DFT results

formula  space group  case  functional  remark  result
Rh  Fm-3m  under a constant hydrostatic tension of 2 GPa, in tension along [111], other stresses relaxed, stress and strain counted from the hydrostatic state  r2SCAN  run without spin, though a magnetic state lies lower at the highest stress  strain enthalpy (at 1% tensile strain) 2.0 meV/atom; strain enthalpy (at 2.5% tensile strain) 11.8 meV/atom; strain enthalpy (at 5% tensile strain) 44.1 meV/atom; strain enthalpy (at 7.5% tensile strain) 92.3 meV/atom
Si  No. 227  uniaxial tension along [100] superimposed on a constant hydrostatic pressure of 4 GPa, other stress components relaxed, stress and strain relative to the hydrostatic state  r2SCAN  -  strain enthalpy (at 15% tensile strain) 196.2 meV/atom; strain enthalpy (at 17.5% tensile strain) 265.7 meV/atom; strain enthalpy (at 20% tensile strain) 343.9 meV/atom; strain enthalpy (at 22.5% tensile strain) 428.7 meV/atom; strain enthalpy (at 25% tensile strain) 516.8 meV/atom; strain enthalpy (at 27.5% tensile strain) 603.8 meV/atom
Al  No. 225  uniaxial tension along [100] superimposed on a constant hydrostatic pressure of 8 GPa, other stress components relaxed, stress and strain relative to the hydrostatic state  r2SCAN  past the first instability in r2SCAN  strain enthalpy (at 32.5% tensile strain) 417.3 meV/atom; strain enthalpy (at 35% tensile strain) 465.5 meV/atom; strain enthalpy (at 37.5% tensile strain) 513.7 meV/atom; strain enthalpy (at 40% tensile strain) 561.4 meV/atom; strain enthalpy (at 42.5% tensile strain) 608.5 meV/atom
Ge  Fd-3m  under a constant hydrostatic pressure of 8 GPa, in tension along [100], other stresses relaxed, stress and strain counted from the hydrostatic state  r2SCAN  -  strain enthalpy (at 1% tensile strain) 0.8 meV/atom; strain enthalpy (at 2.5% tensile strain) 4.8 meV/atom; strain enthalpy (at 5% tensile strain) 19.3 meV/atom; strain enthalpy (at 7.5% tensile strain) 43.5 meV/atom; strain enthalpy (at 10% tensile strain) 77.1 meV/atom; strain enthalpy (at 12.5% tensile strain) 119.4 meV/atom
Ta  Im-3m  under a constant hydrostatic tension of 2 GPa, in shear on (112) along [-1-11], other stresses relaxed, stress and strain counted from the hydrostatic state  r2SCAN  past the first instability in r2SCAN  strain enthalpy (at 17.5% shear strain) 77.8 meV/atom; strain enthalpy (at 19% shear strain) 88.0 meV/atom; strain enthalpy (at 21% shear strain) 101.9 meV/atom; strain enthalpy (at 24.5% shear strain) 125.0 meV/atom